We ran HSE06+D3(BJ)//r2SCAN+rVV10 on 6-atom Ta cluster on α-SiO<sub>2</sub>(101) (cristobalite) with a surface F density of 4.9 nm⁻² (most stable structure located, not reacted with the substrate) (remark: the same calculation in r2SCAN+rVV10 missed its lab check; rests on an intact structure that is metastable against reacting with the surface) and found that its average adatom–adatom binding energy per atom of the cluster, isolated-adatom reference (positive = attractive) is 4.50 eV, its cluster binding energy per atom with respect to atoms in vacuum (> 0 if bound) is 4.89 eV and its energy required to break up into separate 4- and 2-atom clusters on the surface is 6.74 eV. We ran RPBE on the clean TiN(100) surface with an adsorbed Ru_6 cluster (most stable structure located, not reacted with the substrate) (remark: the same calculation in r2SCAN+rVV10 missed its lab check) and found that its average adatom–adatom binding energy per atom of the cluster, isolated-adatom reference (positive = attractive) is 1.12 eV, its energy cost of splitting off one atom as an isolated adatom is 1.15 eV, its formation energy per atom with respect to bulk metal is 1.71 eV, its cluster binding energy per atom with respect to atoms in vacuum (> 0 if bound) is 4.26 eV, its energy required to break up into separate 4- and 2-atom clusters on the surface is 2.35 eV and its energy required to break up into separate 3- and 3-atom clusters on the surface is 2.49 eV.